Q: What does PBEsol give for Ni$_{5}$Pd$_{4}$CoFe (Cm) (under biaxial strain of +1.5% in the (001) plane)?
A: The longest distance from Co to its first shell of neighbours is 2.651 Å and the strain normal to the (001) plane is -1.474 %.

Task: estimate the r2SCAN result for Ti$_{5}$Co$_{6}$Nb (Cmmm) (at p = 2 GPa).
Answer: longest distance from Co to its first shell of neighbours 3.084 Å and change in volume -1.177 %